Relaxed structures from a DFT study of Ni on In's site at the P core of the perfect 60° dislocation in InP (F-43m)

They can include metastable forms and reference structures, such as a clean host or a free molecule. Learned potentials proposed many of the starting structures, and made any amorphous part.

The defect in the dipole's cell (In287NiP288, charge +2, net moment 1 μB), relaxed in r2SCAN:
576
Lattice="19.6787 -20.5315 -0.9592 23.5939 20.5315 0.4259 0 0 16.707" pbc="T T T"
P 25.752 -0.476 -0.317
P 23.926 -3.852 -0.036
In 19.039 -2.973 -0.038
In 26.341 -2.994 -0.034
P 21.707 -7.258 0.137
In 24.117 -6.415 0.108
P 16.686 -3.872 0.063
P 31.578 -3.567 0.104
P 21.534 -17.535 0.19
In 23.989 -16.665 0.182
P 24.145 -14.099 0.218
In 26.595 -13.285 0.224
P 26.648 -10.692 0.199
In 21.779 -9.821 0.204
In 29.076 -9.801 0.236
P 29.09 -7.189 0.155
In 16.898 -6.42 0.211
In 31.519 -6.223 0.204
In 16.812 -16.683 0.251
P 16.953 -14.128 0.321
In 19.347 -13.242 0.252
P 19.377 -10.683 0.257
In 14.619 -9.856 0.378
P 14.539 -7.32 0.386
In 11.96 -3.047 0.389
In 34.212 -2.892 0.405
P 12.24 -10.715 0.515
In 9.779 -6.523 0.579
P 42.208 -0.465 0.556
In 37.492 0.434 0.6
P 7.392 -7.308 0.722
P 9.674 -3.994 0.665
P 35.017 -0.415 0.681
In 5.488 -2.907 0.841
P 38.007 2.957 0.753
In 33.449 4.058 0.928
In 35.855 7.297 0.872
P 6.402 -0.455 1.008
P 33.439 6.565 0.986
In 1.405 0.454 1.062
P 31.093 3.171 1.064
In 31.011 10.698 1.075
In 9.061 0.399 1.186
P 9.292 2.947 1.181
In 28.66 7.35 1.162
P 28.619 9.878 1.186
P 11.788 6.32 1.298
P 26.31 6.421 1.3
P 21.493 9.82 1.339
P 14.217 9.852 1.276
In 16.656 10.689 1.334
In 23.891 10.7 1.294
P 16.737 13.27 1.328
P 23.975 13.259 1.323
In 26.37 14.167 1.262
P 26.647 16.717 1.338
In 11.832 3.713 1.36
In 26.446 3.875 1.362
P 19.119 6.4 1.399
In 14.208 7.248 1.353
In 21.525 7.259 1.376
In 19.186 14.101 1.358
P 19.429 16.663 1.42
In 21.892 17.551 1.414
P 16.86 2.978 1.49
P 24.103 2.956 1.484
In 19.274 3.838 1.502
P 14.896 -0.51 1.629
P 29.317 -0.421 1.736
In 17.268 0.437 1.696
In 24.52 0.424 1.737
P 22.15 -0.464 1.762
In 22.656 -2.992 2.027
In 31.427 0.85 2.032
P 20.265 -3.847 2.067
P 27.676 -3.805 2.09
In 15.47 -3.006 2.125
In 30.121 -2.896 2.132
P 25.374 -7.254 2.207
In 20.484 -6.402 2.218
In 27.796 -6.383 2.227
P 17.949 -17.571 2.326
In 20.366 -16.662 2.28
P 20.53 -14.103 2.333
In 22.948 -13.238 2.306
P 22.994 -10.671 2.293
P 30.279 -10.705 2.343
In 18.189 -9.823 2.348
In 25.419 -9.831 2.281
P 18.1 -7.271 2.299
P 32.734 -7.151 2.317
In 15.807 -13.239 2.417
P 13.163 -3.929 2.439
P 15.807 -10.698 2.453
In 13.333 -6.467 2.465
In 35.21 -6.382 2.454
P 35.406 -3.805 2.499
In 11.029 -9.877 2.595
P 10.975 -7.354 2.64
In 37.928 -2.99 2.55
In 41.061 0.427 2.644
P 38.603 -0.486 2.674
In 6.276 -6.434 2.841
In 34.064 0.677 2.81
In 8.763 -3.134 2.895
In 36.952 3.919 2.853
P 37.014 6.447 2.944
P 6.376 -3.894 2.967
P 34.561 3.161 2.994
P 2.605 -0.436 3.117
In 5.13 0.432 3.09
In 32.255 7.377 3.085
P 32.21 9.893 3.148
P 5.522 2.984 3.216
In 29.916 4.041 3.163
P 29.867 6.552 3.237
In 8.014 3.793 3.273
P 8.12 6.377 3.289
In 27.443 10.724 3.288
P 27.48 13.264 3.347
P 9.599 -0.731 3.391
In 10.57 7.216 3.374
In 25.113 7.279 3.392
P 17.869 9.823 3.427
P 25.067 9.83 3.377
In 20.291 10.676 3.428
In 13.008 10.76 3.35
P 20.38 13.241 3.441
In 22.799 14.121 3.417
In 25.501 17.594 3.428
P 13.151 2.874 3.466
P 27.643 3.007 3.457
P 15.46 6.392 3.456
P 22.734 6.395 3.467
In 17.884 7.25 3.48
P 23.066 16.678 3.482
In 13.613 0.315 3.65
P 20.513 2.968 3.609
In 15.569 3.812 3.553
In 22.896 3.841 3.561
P 18.523 -0.446 3.826
In 20.908 0.427 3.818
In 28.071 0.495 3.786
P 25.748 -0.473 3.863
P 23.924 -3.852 4.14
In 19.034 -2.97 4.132
In 26.339 -2.992 4.142
P 16.681 -3.869 4.23
In 23.995 -16.675 4.349
P 21.706 -7.257 4.313
P 29.09 -7.186 4.335
In 24.118 -6.416 4.285
P 31.579 -3.565 4.281
P 21.539 -17.539 4.357
In 16.817 -16.687 4.423
P 24.147 -14.105 4.391
In 26.59 -13.266 4.414
In 19.351 -13.243 4.427
P 19.379 -10.684 4.432
P 26.646 -10.678 4.382
In 21.781 -9.82 4.38
In 29.077 -9.798 4.42
In 16.892 -6.415 4.382
In 31.519 -6.221 4.383
P 16.957 -14.131 4.492
In 14.613 -9.847 4.542
P 14.53 -7.31 4.539
P 11.476 -0.678 4.527
In 12.082 -3.131 4.612
In 34.215 -2.892 4.58
P 12.228 -10.694 4.666
P 42.211 -0.467 4.715
In 9.811 -6.624 4.782
In 37.501 0.429 4.77
P 7.4 -7.337 4.908
P 9.805 -4.134 4.929
P 35.026 -0.417 4.853
P 38.012 2.953 4.924
In 35.851 7.314 5.036
In 5.356 -2.929 5.079
In 33.449 4.062 5.101
In 1.41 0.451 5.202
P 31.094 3.171 5.236
P 33.438 6.57 5.156
P 6.084 -0.45 5.285
In 28.656 7.342 5.34
In 31.007 10.677 5.256
In 8.582 0.428 5.406
P 9.227 2.923 5.392
P 28.613 9.868 5.365
In 26.342 14.15 5.449
In 11.8 3.639 5.522
In 26.442 3.871 5.54
P 11.778 6.274 5.472
P 26.306 6.416 5.478
In 14.192 7.228 5.527
P 14.211 9.838 5.452
P 21.486 9.814 5.517
In 16.649 10.682 5.509
In 23.883 10.692 5.472
P 23.952 13.249 5.504
P 16.734 13.264 5.504
In 19.182 14.099 5.53
P 26.551 16.701 5.538
P 19.116 6.396 5.577
In 21.521 7.254 5.553
P 19.43 16.661 5.589
In 21.895 17.55 5.571
P 16.858 2.969 5.67
P 24.099 2.954 5.663
In 19.267 3.835 5.679
P 14.929 -0.525 5.819
P 22.138 -0.464 5.947
P 29.317 -0.421 5.911
In 17.278 0.427 5.891
In 24.511 0.422 5.918
P 20.261 -3.845 6.24
In 22.652 -2.992 6.202
In 31.431 0.847 6.197
P 27.674 -3.805 6.267
In 15.503 -3.002 6.319
In 30.12 -2.897 6.309
P 25.371 -7.255 6.387
In 20.48 -6.401 6.393
In 27.794 -6.383 6.406
P 17.95 -17.573 6.501
In 20.369 -16.67 6.453
P 20.529 -14.108 6.509
In 22.948 -13.244 6.482
P 22.991 -10.675 6.47
P 30.278 -10.723 6.52
In 18.186 -9.821 6.522
In 25.416 -9.833 6.468
P 18.095 -7.268 6.472
P 32.733 -7.159 6.494
In 15.809 -13.244 6.586
P 15.806 -10.703 6.614
In 35.208 -6.387 6.63
In 13.357 -6.518 6.662
P 13.233 -3.998 6.671
P 35.407 -3.808 6.674
In 37.931 -2.992 6.723
In 11.04 -9.923 6.784
P 11.003 -7.412 6.85
P 38.606 -0.488 6.849
In 41.067 0.423 6.812
In 6.274 -6.452 7.015
In 8.771 -3.173 7.045
In 34.068 0.674 6.979
In 36.954 3.915 7.021
P 6.377 -3.916 7.139
P 37.014 6.442 7.102
P 34.562 3.159 7.165
P 2.464 -0.434 7.33
In 29.915 4.031 7.338
In 32.254 7.36 7.263
P 32.211 9.874 7.326
In 4.918 0.468 7.351
P 5.484 2.992 7.412
P 29.864 6.541 7.413
P 9.524 -0.741 7.512
In 7.985 3.805 7.476
P 8.106 6.382 7.477
In 10.568 7.19 7.549
In 13.004 10.75 7.527
In 27.437 10.715 7.466
P 27.474 13.254 7.524
P 13.13 2.849 7.637
P 27.641 3.001 7.633
P 15.447 6.376 7.631
P 22.727 6.389 7.645
In 25.107 7.272 7.57
P 17.858 9.811 7.604
P 25.061 9.823 7.555
In 20.278 10.666 7.605
P 20.361 13.231 7.619
In 22.775 14.111 7.598
In 25.425 17.587 7.632
In 15.547 3.795 7.723
In 22.888 3.835 7.739
In 17.871 7.238 7.656
P 23.01 16.668 7.669
In 13.54 0.281 7.783
P 20.503 2.964 7.788
P 18.506 -0.451 8.032
P 25.748 -0.476 8.038
In 20.894 0.423 8.01
In 28.071 0.491 7.961
P 23.919 -3.852 8.317
In 19.049 -2.971 8.318
In 26.336 -2.995 8.319
P 16.702 -3.87 8.426
P 21.521 -17.536 8.545
In 23.976 -16.664 8.547
P 21.7 -7.258 8.489
P 29.089 -7.194 8.51
In 24.112 -6.415 8.462
P 31.58 -3.569 8.457
In 16.815 -16.687 8.6
P 24.139 -14.098 8.577
In 26.589 -13.284 8.615
In 19.347 -13.246 8.603
P 19.372 -10.685 8.609
P 26.645 -10.691 8.567
In 21.775 -9.822 8.556
In 29.076 -9.808 8.595
In 16.902 -6.417 8.567
In 31.518 -6.226 8.559
P 16.95 -14.129 8.67
In 14.63 -9.886 8.723
P 14.559 -7.356 8.725
P 11.394 -0.67 8.695
P 12.25 -10.746 8.839
In 12.05 -3.121 8.751
In 34.217 -2.892 8.756
P 42.164 -0.47 8.913
In 37.505 0.432 8.946
In 9.806 -6.637 8.956
P 35.027 -0.416 9.028
P 7.398 -7.355 9.08
P 9.789 -4.144 9.101
P 38.008 2.958 9.1
In 5.333 -2.946 9.234
In 35.86 7.271 9.211
In 33.448 4.048 9.276
P 33.439 6.554 9.332
In 1.34 0.464 9.429
P 31.093 3.16 9.411
In 31.007 10.659 9.431
P 6.009 -0.46 9.452
In 8.513 0.382 9.54
In 28.653 7.333 9.515
P 28.61 9.858 9.54
P 9.195 2.879 9.571
P 14.203 9.822 9.63
In 23.872 10.683 9.648
In 26.329 14.14 9.621
In 11.76 3.594 9.685
In 26.441 3.866 9.715
P 11.766 6.241 9.652
P 26.303 6.41 9.653
In 14.177 7.208 9.701
In 21.508 7.242 9.73
P 21.475 9.804 9.693
In 16.64 10.67 9.687
P 23.939 13.24 9.679
P 16.725 13.254 9.682
In 19.171 14.091 9.712
P 26.528 16.69 9.71
P 24.098 2.949 9.837
P 16.829 2.952 9.848
P 19.102 6.38 9.753
P 19.408 16.654 9.774
In 21.864 17.545 9.767
In 19.246 3.817 9.856
P 14.815 -0.535 10.05
P 22.142 -0.468 10.124
P 29.317 -0.426 10.087
In 17.202 0.405 10.078
In 24.514 0.418 10.094
P 20.264 -3.848 10.43
P 27.674 -3.808 10.441
In 22.655 -2.996 10.385
In 31.432 0.838 10.376
In 15.508 -2.994 10.502
In 30.12 -2.901 10.484
In 20.36 -16.666 10.642
P 22.988 -10.672 10.647
In 25.413 -9.83 10.641
P 25.37 -7.253 10.561
In 20.481 -6.403 10.575
In 27.793 -6.386 10.579
P 17.942 -17.572 10.684
P 20.523 -14.105 10.688
In 22.941 -13.239 10.666
P 30.273 -10.736 10.695
In 18.184 -9.823 10.704
P 18.096 -7.27 10.66
P 32.729 -7.166 10.671
In 15.806 -13.245 10.773
P 15.803 -10.703 10.816
In 13.364 -6.56 10.823
In 35.203 -6.39 10.809
P 13.249 -4.036 10.776
In 11.049 -9.981 10.943
P 35.401 -3.811 10.854
In 37.922 -2.993 10.91
P 11.02 -7.478 10.988
P 38.593 -0.487 11.035
In 41.049 0.426 11.015
In 6.26 -6.478 11.179
In 8.699 -3.181 11.178
In 34.069 0.673 11.158
In 36.954 3.913 11.206
P 6.324 -3.947 11.301
P 34.561 3.158 11.346
P 37.012 6.442 11.297
In 32.251 7.344 11.437
P 2.463 -0.436 11.518
In 29.914 4.022 11.513
P 32.209 9.855 11.501
In 4.931 0.45 11.563
P 5.473 2.979 11.592
P 29.86 6.531 11.589
In 27.429 10.702 11.637
In 7.999 3.715 11.702
P 8.107 6.322 11.666
In 10.554 7.174 11.723
In 25.103 7.266 11.745
P 25.052 9.815 11.728
In 12.999 10.741 11.702
P 27.46 13.239 11.693
P 9.207 -0.71 11.797
P 13.08 2.846 11.849
P 27.639 2.996 11.809
P 15.434 6.359 11.808
P 22.724 6.383 11.819
In 17.863 7.226 11.833
P 17.853 9.801 11.781
In 20.274 10.66 11.783
P 20.359 13.226 11.797
In 22.774 14.108 11.777
P 23.009 16.665 11.85
In 25.424 17.588 11.813
In 15.529 3.779 11.907
In 22.887 3.83 11.913
P 20.503 2.959 11.959
In 13.565 0.335 12.113
In 28.072 0.487 12.137
P 18.501 -0.457 12.192
P 25.75 -0.479 12.214
In 20.891 0.419 12.177
P 23.925 -3.854 12.495
In 19.038 -2.974 12.503
In 26.341 -2.997 12.496
In 24.116 -6.416 12.639
P 16.683 -3.867 12.614
P 31.577 -3.57 12.633
P 21.521 -17.537 12.727
In 23.976 -16.669 12.723
P 26.644 -10.688 12.736
In 21.777 -9.822 12.735
P 21.705 -7.259 12.667
P 29.088 -7.193 12.684
In 16.892 -6.417 12.749
In 31.517 -6.226 12.734
In 16.812 -16.687 12.782
P 24.14 -14.101 12.753
In 26.59 -13.278 12.774
In 19.346 -13.244 12.782
P 19.375 -10.685 12.787
In 29.074 -9.806 12.765
P 11.198 -0.876 12.753
P 16.951 -14.131 12.852
In 14.614 -9.86 12.915
P 14.535 -7.322 12.933
In 12.039 -3.338 12.858
In 34.212 -2.894 12.935
P 12.233 -10.719 13.046
In 9.8 -6.795 13.091
P 9.775 -4.316 13.122
P 42.181 -0.467 13.101
In 37.494 0.431 13.131
P 7.372 -7.393 13.247
P 35.02 -0.418 13.21
P 38.007 2.955 13.283
In 5.336 -2.887 13.381
In 35.855 7.293 13.403
In 33.449 4.054 13.457
P 33.438 6.561 13.515
P 6.203 -0.458 13.578
Ni 8.371 0.401 13.615
In 1.37 0.455 13.63
P 31.093 3.168 13.592
In 30.989 10.625 13.605
P 9.187 2.61 13.731
In 28.648 7.319 13.691
P 28.594 9.842 13.714
P 11.756 6.235 13.827
P 26.297 6.404 13.83
P 14.202 9.819 13.805
In 23.88 10.688 13.824
In 26.341 14.149 13.793
In 11.67 3.59 13.886
In 26.44 3.861 13.892
P 19.11 6.387 13.929
In 14.172 7.203 13.879
In 21.516 7.248 13.905
P 21.482 9.809 13.869
In 16.64 10.671 13.863
P 23.95 13.246 13.855
P 16.727 13.255 13.859
In 19.175 14.093 13.89
P 26.549 16.699 13.884
P 24.096 2.947 14.013
P 16.847 2.96 14.019
In 19.263 3.825 14.029
P 19.418 16.657 13.954
In 21.88 17.547 13.954
P 14.843 -0.516 14.246
In 17.238 0.417 14.243
P 22.145 -0.469 14.292
P 29.317 -0.425 14.265
In 24.516 0.417 14.267
P 20.268 -3.851 14.603
P 27.676 -3.807 14.619
In 22.657 -2.996 14.56
P 10.004 -0.802 14.643
In 31.428 0.845 14.555
P 25.373 -7.253 14.738
In 15.465 -3.007 14.68
In 30.121 -2.899 14.661
In 20.361 -16.662 14.82
In 22.943 -13.238 14.839
P 22.991 -10.671 14.824
In 25.416 -9.83 14.815
P 18.099 -7.272 14.832
P 32.732 -7.159 14.846
In 20.484 -6.405 14.75
In 27.795 -6.385 14.756
P 17.943 -17.571 14.863
P 20.525 -14.103 14.866
In 15.806 -13.242 14.95
P 30.275 -10.721 14.869
In 18.187 -9.825 14.88
P 15.805 -10.701 14.989
In 13.333 -6.492 15.03
In 35.207 -6.386 14.984
P 13.166 -3.95 15.025
P 35.403 -3.808 15.031
In 8.839 -3.172 15.135
In 37.925 -2.991 15.087
In 11.038 -9.92 15.156
P 10.986 -7.403 15.219
P 38.594 -0.485 15.214
In 41.05 0.427 15.193
In 6.287 -6.429 15.339
In 34.063 0.675 15.338
P 6.435 -3.883 15.409
In 36.952 3.916 15.384
P 34.56 3.159 15.525
P 37.013 6.444 15.477
In 32.254 7.361 15.62
P 2.571 -0.435 15.689
In 5.091 0.437 15.681
In 8.014 3.722 15.744
In 29.916 4.032 15.694
P 32.209 9.876 15.685
P 5.496 2.985 15.766
P 8.117 6.327 15.812
P 29.865 6.543 15.768
In 27.444 10.723 15.815
In 10.558 7.195 15.886
In 25.111 7.277 15.923
P 25.067 9.829 15.906
In 13.003 10.75 15.876
P 27.49 13.266 15.864
P 13.14 2.933 15.998
P 27.642 3.002 15.987
P 15.458 6.398 15.985
P 22.732 6.393 15.997
In 17.885 7.251 16.008
P 17.867 9.822 15.957
In 20.289 10.674 15.959
P 20.375 13.239 15.974
In 22.792 14.118 15.954
P 23.046 16.675 16.029
In 25.471 17.597 15.996
P 20.51 2.966 16.137
In 15.58 3.827 16.078
In 22.894 3.838 16.09
In 13.578 0.422 16.26
In 20.908 0.426 16.347
In 28.073 0.492 16.315
P 18.522 -0.452 16.356
P 11.167 -0.586 16.495
